Computed values

compound	symmetry	system	experiment	functional	remark	result
Hg$_{7}$SSe$_{6}$	Imm2, No. 44	-	-	MACE-MPA-0 (machine-learned potential)	-	formation energy -0.20 eV/atom
Hf$_{2}$S$_{3}$Se	P3m1, No. 156	-	-	PBE+D3(BJ)	-	bulk modulus 39 GPa
Ga5AlN5As	Cm	-	-	SevenNet-l3i5 (machine-learned potential)	without LO-TO splitting	highest zone-center phonon frequency 613 cm-1
cubic BaF2	Fm-3m	-	static permittivity = 7.33 (fluorite)	PBE+D3	-	static dielectric constant 8.6
MgAl2S2Se2	I41md	+3.6% biaxial strain in the (001) plane	-	DFT (PBEsol)	-	volume 20.7 Å³/atom
GaB$_{2}$N$_{2}$Sb	Cm, No. 8	same cell size and shape as AlB$_{2}$N$_{2}$Sb	-	rVV10	-	mean distance to the nearest neighbour 1.653 Å; mean distance from the Ga site to its 2 nearest neighbours 2.023 Å
Mo$_{2}$S$_{3}$Se	-	nanosheet	-	DFT (PBE)	doubtful	ionization energy 6.00 eV
CdHg$_{3}$SeTe$_{3}$	P4/mmm, No. 123	-	-	PET-OMat-S (machine-learned potential)	-	shear modulus (Hill average) 18.65 GPa; Young's modulus (Hill average) 49.53 GPa; elastic constant C11 79.24 GPa; elastic constant C12 30.74 GPa; elastic constant C13 31.38 GPa; elastic constant C33 86.93 GPa
cubic perovskite BaTiO$_{3}$	-	under biaxial strain of -4.5% in the (001) plane, other dimensions fixed	BaTiO3 (P4mm): electron mass = 6.5 m_e (n-type)	DFT (PBE)	-	mean electron effective mass 0.55 m_e
MgZnPI	P3m1, No. 156	(0001)-plane biaxial strain: +1.6%	-	DFT (PBEsol)	-	lowest optical phonon at the zone centre (negative if imaginary) 59.39 cm⁻¹
A15 V3Ge	Pm-3n	-4.5% biaxial strain in the (001) plane, other dimensions held	-	DFT-LDA	-	mean distance to the nearest neighbour 2.274 Å; shortest distance from Ge to its first shell of neighbours 2.514 Å; longest distance from Ge to its first shell of neighbours 2.563 Å
TaSi4C5	R3m	-	-	DFT (PBE)	-	density of states within about 0.2 eV of the Fermi level 0.241 states/eV per atom
GaAl$_{2}$AsSb$_{2}$	P3m1, No. 156	(11-20)-plane biaxial strain: +2%	-	DFT (PBE)	-	volume 28.7 Å³/atom
Ca$_{2}$FeNiO$_{5}$	Ima2, No. 46	-	-	r2SCAN meta-GGA	-	largest spin moment on one atom 3.960 μB
Ba2Ni2OS2F2	I4/mmm	-	-	DFT (PBE)	-	net magnetic moment 0.20 μB/atom
Sr$_{3}$CrN$_{3}$	P6$_{3}$/m, No. 176	+1% uniaxial strain parallel to [1-100]	-	PET-OMat-S (machine-learned potential)	-	volume 20.4 Å³/atom
ZnTiAg2	Fm-3m	-	-	PET-OMAD-S (machine-learned potential)	-	shear modulus (Hill average) 32.49 GPa; Young's modulus (Hill average) 89.30 GPa; elastic constant C11 129.6 GPa; elastic constant C12 112.8 GPa; elastic constant C44 72.79 GPa; Poisson's ratio (Hill average) 0.374
columbite-type SnO$_{2}$	-	-	SnO2 (rutile, P42/mnm): formation enthalpy = -138.8 kcal/mol	DFT (PBE)	-	formation energy -1.62 eV/atom
Y$_{2}$O$_{2}$Se	P-3m1, No. 164	-1% uniaxial strain parallel to [0001]	-	DFT (PBE)	without LO-TO splitting	highest zone-center phonon frequency 449 cm-1
WSe2	-	sheet	-	DFT (PBEsol)	-	ionization energy 5.12 eV
Ba$_{2}$ZrTiO$_{6}$	P4/mmm, No. 123	under uniaxial strain of +2% in the [110] direction, other dimensions fixed	-	DFT-LDA	-	mean distance to the nearest neighbour 2.165 Å; shortest distance from Zr to its first shell of neighbours 2.053 Å; longest distance from Zr to its first shell of neighbours 2.111 Å
MgZnSe$_{2}$	R3m, No. 160	-	-	DFT (PBEsol)	without LO-TO splitting	highest zone-center phonon frequency 293 cm-1
hexagonal Co$_{2}$Ge	P6$_{3}$/mmc, No. 194	-	-	DFT-LDA	-	density of states within about 0.2 eV of the Fermi level 1.174 states/eV per atom
TaSnTe$_{4}$	-	nanosheet	-	r2SCAN meta-GGA	without LO-TO splitting	highest zone-center phonon frequency 178 cm-1